{"compound": "PbHgSe2", "system": "free-standing 2D crystal, both in-plane lattice constants changed by -0.75%", "method": "LDA", "remark": "doubtful", "valence band maximum below the vacuum level [eV]": 5.58}